DFT results

[rev-vdW-DF2] MoCl5 adsorbed on Si-terminated tetragonal MoSi2(112) precovered with 6.5 CH3 per nm², supercell area of 1.24 nm² (remark: the surface itself rearranges; includes a transfer of charge that depends on the cell, and is probably overstated; it may split as it lands; the layer has a lower arrangement that the search missed; may include a further rebuilding of the surface): maximum Mo-Cl bond length within the adsorbate = 2.46 Å
[rev-vdW-DF2] MoCp2Cl2 adsorbed on Mo(110) precovered with 1.7 (Cp) per nm², supercell area of 1.75 nm² (remark: an adsorbed state may be short-lived): maximum Mo-Cl bond length within the adsorbate = 2.62 Å